Calculated properties

Task: estimate the RPBE ΔSCF on r2SCAN+rVV10 geometries result for a Cl atom (in Cl3Si; bonded to Si; one of 2 alike) of reacted SiHCl3 (split into Cl3Si (on Pd) and H (on Pd)) on adsorbate-free Pd (111) facet (coverage 0.95 × 10¹⁴ cm⁻²) (remark: its lab check passed, but had no case like this; other products may be lower).
Answer: Cl 2p3/2 BE (vs. EF, one-point calibration to experiment) 198.30 eV

Task: estimate the r2SCAN+rVV10 result for the removal of one surface atom as AsCl3(g) on initially bare GaAs(110), after adsorbing 4.4 HCl per nm² (1.35 nm² cell) (remark: not checked against measurements; an upper bound).
Answer: minimum removal energy over the sites sampled, any ligands coming from the surface 6.29 eV

Q: What does PBEsol ΔSCF on r2SCAN geometries give for an Al atom (bonded to 4 O at 1.73 to 1.81 Å; 3.4 Å into the amorphous Al2O3 from the electrode's outer plane) in a stack of amorphous Al₂O₃ sandwiched between TaN(001) electrodes (remark: atoms' shifts narrowly missed their lab check; one small model of the interface; the stack has a lower, rebuilt form; the oxide's binding energies are probably too high)?
A: The Al 2p core-electron binding energy (CEBE) from the Fermi level, with one-line calibration to experiment is 75.95 eV.

Task: estimate the HSE06 on r2SCAN geometries result for a Ga atom (bonded to 4 O; 3.96 Å from the defect) at interstitial H (charge -1; as a hydroxyl; nearest metals Ga at 2.4 Å, In at 2.7 Å, Ga at 3.0 Å, Ga at 3.3 Å and Ga at 3.4 Å) in In-Ga-Zn oxide (amorphous, 1:4:1 metal atomic ratio) (remark: such values missed their lab check; a learned potential made the glass; metals trap two of the electrons, and in HSE06 such forms are almost never as stable as charge +1; includes a lasting rearrangement of the glass).
Answer: NQCC C_Q for Ga-71 30.4 MHz

Task: estimate the r2SCAN+rVV10 result for the reaction O-Zr(C5H5)(NMe2)2* + H2O → O-Zr(C5H5)(NMe2)(OH)* + HNMe2 (co-reactant's ligand exchange; following O-H* + ZrCp(NMe2)3 → O-Zr(C5H5)(NMe2)2* + HNMe2; the grafted Zr is bonded to one O and one OH of the surface) on HfO₂ (amorphous, OH coverage 6.7 nm⁻²) (calculated in a cell of 1.19 square nanometers) (remark: one patch of a glass that a learned potential made).
Answer: theoretical band gap of the thin slab before the reaction step (surface states included) 3.13 eV and theoretical post-reaction bandgap of the thin slab with surface states included and any volatile product desorbed 4.05 eV

Q: What does r2SCAN on HSE06 geometries give for N replacing O paired with Al replacing La in hexagonal La₂O₃ (charge 0, spin 1/2, on the O site with 6 La at a mean 2.73 Å, about Cs symmetry, nucleus: La with 6 O at 2.36 to 2.85 Å and 1 N at 2.75 Å, 2.75 Å from the atom with the most spin, mean of 2 alike) (remark: this charge is never the stable one)?
A: The ∫(ρ↑ − ρ↓) dV over the atom's Voronoi cell is -0.004 electrons.

Task: estimate the r2SCAN+rVV10 result for the band of the C-H stretch of CH3 bonded to N (the highest in wavenumber of 4 such; one mode per cell) at the reacting site after the step Hf(NMe2)4 → Hf(NMe2)3* + NMe2* on (2×2)-O/Ru(0001), 0.25 ML in hcp hollow sites (cell covering 1.0 square nanometres) (remark: not checked against measurements; the product may have lower forms).
Answer: infrared intensity I⊥ (per cell, field perpendicular to the surface plane) 0.0 km/mol

Q: What does r2SCAN-D4/SMD//B3LYP-D4 give for NH₃-assisted H₂O₂ oxidation of the Si–H bond in Si(SiH₃)₂F-H in water (Si cluster model) (3 more explicit waters, c(etchant) = 1 mol/L, etchant preassembled, oxidation in multiple steps) (remark: this method missed its lab check; no saddle was found, so a constrained structure stands in for it)?
A: The Gibbs energy of activation for TS1 measured from the separated reactants (Si-O formation and H transfer, 25 °C) is 33.2 kJ mol⁻¹.

Q: What does binary-encounter-Bethe (BEB) theory on G0W0 levels//ωB97X-D3(BJ) give for gaseous TiCl2(OtBu) (name: (tert-butoxo)dichlorotitanium) (remark: not checked against measurements)?
A: The maximum total EI cross section is 23.3 Å² and the electron energy at the ionization cross section maximum is 75 eV.

Q: What does PBE0-D3(BJ)//ωB97X-D3(BJ) give for the product complex of the gas-phase protolysis Cu(hfac)(vtms) + HI → Cu(vtms)I + Hhfac (singlet; Hhfac: hexafluoroacetylacetone (enol), hfac: hexafluoroacetylacetonate, vtms: vinyltrimethylsilane, SiC5H12) (remark: not checked against measurements)?
A: The enthalpy relative to the separated reactants at 298 K is -41.5 kJ mol⁻¹.

Task: estimate the r2SCAN-D4/SMD//B3LYP-D4 result for Si–N bond cleavage in Si(CH₃)(OH)₂-NHSiH₃ (SiCN cluster model) by OH⁻ and N(CH₃)₄⁺ in aqueous solution (microsolvated by 3 additional H2O, c(preassociated etchant) = 1 mol/L, associative path) (remark: this method missed its lab check).
Answer: ΔG(separated reactants → reactant complex) at 25 °C -11.2 kJ mol⁻¹, Gibbs energy of activation for TS1 measured from the separated reactants (Si-O formation and H transfer, 25 °C) 46.3 kJ mol⁻¹, Gibbs free energy of the intermediate (adduct) relative to the separated reactants at 25 °C 24.6 kJ mol⁻¹, ΔG‡ of the second TS (Si–N scission with H transfer, 25 °C) measured from the separated reactants 52.7 kJ mol⁻¹ and relative free energy of the product complex (PC) at 25 °C, with the sum of the isolated reactants set to zero -48.0 kJ mol⁻¹

Task: estimate the r2SCAN molecular dynamics result for the recoil ejection of Al2Cl6 from the surface of initially bare Al(111), then modified (added Cl: 14.5 per nm²) (kick along the outward normal to the group Al2Cl6 as a whole, which has 1 Al-Cl bond to the surface and whose Al lies 1.21 Å below the highest atom, 0.83 nm² cell at 0 K) (remark: this method missed its lab check on differences between elements' cohesive energies; may be off, as the trajectory didn't conserve energy well; the fragment may still share charge with the slab where its flight was stopped; the threshold for a recoil of one of its atoms alone could be quite different).
Answer: recoil ejection threshold for Al leaving as Al₂Cl₇ 4.53 eV

Q: What does DFT-PBEsol give for B diffusion along the Σ9 (221)[1-10] symmetric tilt grain boundary in fcc Rh (remark: the same calculation in r2SCAN missed its lab check)?
A: The segregation energy from the energetically most favorable site in bulk rhodium (negative if exothermic) is -1.26 eV.

Q: What does HSE06 on r2SCAN geometries give for an O atom (bonded to 2 In and 2 Zn; 2.30 Å from the defect) at an O vacancy with one H 2.5 Å away (charge -1; as H on metal; the missing O was bonded to 2 In and 2 Zn; the metals nearest to the vacant site are In at 1.6 Å, In at 1.9 Å, In at 2.5 Å, Zn at 2.5 Å and Zn at 2.8 Å) in In-Ga-Zn oxide (amorphous, 5:1:6 metal atomic ratio) (remark: such values missed their lab check; a learned potential made the glass; it may ionize in a larger cell; metals trap two of the electrons, and in HSE06 such forms are almost never as stable as charge +1; includes a lasting rearrangement of the glass)?
A: The ¹⁷O quadrupole coupling constant (C_Q) is 3.30 MHz.

Q: What does RPBE on r2SCAN geometries give for Rh diffusing by the vacancy mechanism in TiC (Fm3̄m, cubic) (substitutional on the C site, paired with V_C) (remark: not checked against measurements)?
A: The vacancy–solute binding energy, positive for attraction is 0.47 eV.

Task: estimate the HSE06 on r2SCAN geometries result for an O atom (bonded to 1 Ga and 2 Zn; 2.83 Å from the defect) at interstitial H (charge +1; as a hydroxyl; nearest metals Zn at 2.3 Å, Zn at 2.4 Å, Ga at 2.5 Å, Zn at 2.5 Å and Zn at 2.5 Å) in amorphous Ga-Zn oxide (Ga:Zn = 1:2) (remark: such values missed their lab check; a learned potential made the glass).
Answer: ¹⁷O quadrupole coupling constant (C_Q) 5.54 MHz

Q: What does r2SCAN+rVV10 give for fluorinated anatase TiO2(001), with 4.7 terminal F per nm² (1.28 nm² cell)?
A: The highest occupied energy level in the top half of the slab with respect to vacuum is -8.92 eV and the conduction band edge of the slab's upper half on the absolute (vacuum) scale is -6.04 eV.

Task: estimate the TASK on r2SCAN geometries result for SiGe (F-43m) at a substitutional V doping level of 3.7×10²⁰ cm⁻³ (Ge-site dopant fraction x = 1.56%) (ordered alloy supercell, periodic charge-neutral doping, pristine r2SCAN lattice constants, SOC not included) (remark: not checked against measurements).
Answer: doped-to-undoped band velocity ratio at the Fermi surface, corrected for supercell band folding 0.78, Fermi-surface spectral weight of the unfolded band 79 %, fraction of the band's weight on vanadium at the Fermi surface 12 % and projected weight of the undoped band on the atom to be replaced, at the Fermi surface 1.0 %

Q: What does r2SCAN ΔSCF give for Ge on Si's site next to N on C's site in 4H-SiC (P63mc) (4H polytype, charge +1, on the Si site with 4 C at 1.89 to 1.90 Å and the C site with 4 Si at 1.88 to 1.90 Å, atom: C with 3 Si at 1.88 to 1.90 Å and 1 Ge at 1.93 Å, 1.9 Å from the defect) (remark: such values missed their lab check)?
A: The carbon 1s core-electron binding energy minus its value at the same site in the defect-free lattice is 0.59 eV, the C 1s XPS chemical shift vs. the mean of all carbon sites in the defect-free crystal is 0.61 eV, the initial-state contribution to the C 1s core-level shift relative to the same site in the perfect crystal is 0.67 eV and the final-state relaxation contribution to the C 1s BE shift from the perfect-lattice value at the same site is -0.08 eV.

Task: estimate the ωB97M-V with measured sublimation enthalpies and rev-vdW-DF2's formation energy of the solid result for the reaction Co(acac)3(g) + 2 SiH3CH3(g) → CoSi2(s) + 11/5 CH2CCCCH2(g) + 6 CO(g) + 121/10 H2(g) (acac: acetylacetonate) (remark: this method missed its lab check).
Answer: heat of reaction at 298 K (ΔH) 15.30 eV

Q: What does r2SCAN+rVV10 give for wurtzite Al0.75Sc0.25N with Zn on 2.08% of the cation sites and Zr on 2.08% of the cation sites (stress-free, one quasi-random Al34Sc12ZrZnN48 cell, uniform polarization reversal through the layered hexagonal structure) (remark: not checked against measurements)?
A: The polarization switching barrier is 115.2 meV per formula unit, the energy of the switched state relative to the initial state, with the dopant sites unchanged is 6.7 meV per formula unit and the spontaneous polarization Ps (half the switched charge along c) is 115.4 μC/cm2.

Task: estimate the DFT-HSE06 result for O-site N with added F close to the a-Al₂O₃/a-InGaZnO₄ interface (within non-crystalline InGaZnO₄, 0.2 Å from interface no. 1) (remark: one site in one model; includes a wider rearrangement of the stack; an unsure charge correction; its depth differs with its charge; not checked against measurements).
Answer: energy required to remove the F atom to a free neutral atom at fixed defect charge +6 5.23 eV and fluorine binding energy (positive when bound, relative to the free atom) for EF at the top of the valence band of amorphous InGaZnO₄ 3.72 eV

Q: What does r2SCAN on HSE06 geometries give for Cd replacing Sn in cassiterite (SnO₂) (charge 0, spin 1, about D2h symmetry, nucleus: Sn with 6 O at 2.05 to 2.07 Å, 2.05 Å from the atom with the most spin, mean of 8 alike)?
A: The ∫(ρ↑ − ρ↓) dV over the atom's Voronoi cell is -0.001 electrons.

Q: What does harmonic transition-state theory on RPBE//rev-vdW-DF2 give for the reaction Cu(hfac)(vtms)* → Cu(CF3C(O)CC(CF3)O)(vtms)* + H* on Al-terminated θ-CuAl2(001) precovered with 1.6 hfac per nm² (1.83 nm² cell, hfac: hexafluoroacetylacetonate, vtms: vinyltrimethylsilane, SiC5H12) (remark: the surface itself rearranges; the layer rearranges into a higher form than its reference, and a lower one may exist; may be too fast, as any rise to the separated fragments isn't counted)?
A: The log10(reaction probability per collision from the gas) at 300 °C, site blocking by the layer ignored is -34.2.